* ThAl4C4 in I4/m, #87, Al-site Zn, site fraction 1/12: PBEsol N(E) within ~0.4 eV of E_F 0.263 states/eV per atom
* LaAgO2 in P63/mmc, neutral La-on-Ag antisite, 32-atom cell: HSE06@PBE calculated width of the largest electronic gap close to E_F 3.121 eV, calculated electronic gap between occupied and empty levels 0.391 eV
* NbVO4 in F222, #22: LDA N(E) within ~0.4 eV of E_F 0.558 states/eV per atom, spin polarization ratio near the Fermi energy 78.60 %, maximum spin magnetic moment on a single atom 1.532 μ_B
* GeSiP2 in Cm, #8, two-dimensional structure, 1-layer-thick film: r2SCAN+D3(BJ)-ATM (remark: doubtful) electron affinity 4.08 eV
* Si2GeN4 in P21/m, #11: PBEsol mean atomic volume 11.1 Å^3/atom
* rock-salt titanium(III) nitride(0 0 1) surface in Fm-3m, #225, 19.1 Å thick film: rev-vdW-DF2 (remark: doubtful: it includes the strain energy of another functional's geometry) specific surface energy 1.68 J/m2
* In2AlP2As in P-3m1, neutral P-on-As antisite, 24-atom cell: optB88-vdW N(E) within ~0.4 eV of E_F 0.398 states/eV per atom
* Al3GaAs4 in P-43m, #215: PBE cell length a 5.737 Å, mass density 3.961 g cm⁻³, average nearest-neighbour interatomic distance 2.482 Å, average distance from Al to its 4 nearest neighbors 2.481 Å
* HfTaC2 in R-3m, (11-20) surface, 4.8 Å film: PBEsol electron work function 3.93 eV
* PbZrSn2O8 in Cmm2: PBE0 calculated bandgap 3.38 eV
* güggenite (MgCu2O3), (1 0 0) surface plane, 6.0 Å thick film: LDA electron work function 4.74 eV
* Cr2CO in P-6m2: PET-MAD-S 1.6 (machine-learned potential) mean atomic volume 8.4 Å^3/atom
* oP10-iron tetraboride(0 1 0) surface, 7.9 Å thick film: PBEsol (remark: doubtful) average nearest-neighbour interatomic distance 1.740 Å, extent of the slab's atomic coordinates along the surface normal 7.320 Å, smallest interatomic separation 1.627 Å
* MgPb in C2/m, #12: PBEsol mean atomic volume 25.3 Å^3/atom
* sodium hexachloroniobate(V) in P21/c, #14, two-dimensional structure, 1-layer-thick film: LDA ionization energy 7.78 eV
* CaN2 in I4/mmm, neutral N vacancy, 24-atom cell, N-rich: r2SCAN+D3(BJ) (remark: doubtful: it includes the strain energy of another functional's geometry) energy of formation 0.40 eV
* WSeTe in P63mc: rev-vdW-DF2 directionally averaged hole effective mass (harmonic mean) 1.034 mₑ
* LiSr4GaAs4 in Cm: PET-OMat-S (machine-learned potential) mean atomic volume 28.4 Å^3/atom
* Ru2CoCuAl8 in P4/mmm, #123, neutral Ru vacancy (next to 8 Al and 2 Co), 24-atom host supercell, chemical potentials taken from the elemental phases: r2SCAN energy of formation 2.93 eV
* SnZnSe2 in R3m, #160: PBE+D3(BJ) electron effective mass 0.34 mₑ
* ZrTaIr2Si2(1 0 0) surface in Pmn21, #31, 7.7 Å thick film: PBEsol calculated bandgap 0.00 eV
* Ga2TeSe in R3m, #160, two-dimensional structure, 1-layer-thick film: r2SCAN+D3(BJ) cleavage energy 0.26 J/m2
* PtNiZn2(1 1 0) surface in Pmmm, #47, 10.7 Å thick film: PBEsol average nearest-neighbour interatomic distance 2.514 Å, extent of the slab's atomic coordinates along the surface normal 8.756 Å, smallest interatomic separation 2.428 Å
* BiSbSeTe2 in C2/m, #12, two-dimensional structure, 1-layer-thick film: PBEsol electron affinity 4.45 eV
* fcc copper(1 1 0) surface, 8.8 Å thick film: EAM (force field) specific surface energy 1.41 J/m2; vs measured: Cu (Fm-3m): mean surface energy 1.65 J/m²
* CoAuGeSi(1 0 0) surface in Pmn21, #31, 5.4 Å thick film: PBE N(E) within ~0.2 eV of E_F 0.642 states/eV per atom
* YBi2SbS6 in Cm, #8, two-dimensional structure, 2-layer slab: vdW-DF-C09 cleavage energy 0.45 J/m2
* WNi in P4/mmm, #123: PBEsol N(E) within ~0.2 eV of E_F 0.906 states/eV per atom, avg. Fermi velocity v_F 4.204 10⁵ m/s
* barium tungsten oxide in I41/amd, #141: HSE06@PBE calculated bandgap 6.25 eV
* LiAlO2 in P41212, Co substituting for Al, 1 in 8: PBEsol energy of substitution 6.31 eV
* SnSiO4 in P21, #4: PBEsol B_0 25 GPa
* Li6CuAl in P-6m2, #187, Li-site Ag (site 1 of 2), 16.7% Ag-doped: MS2 N(E) within ~0.4 eV of E_F 0.335 states/eV per atom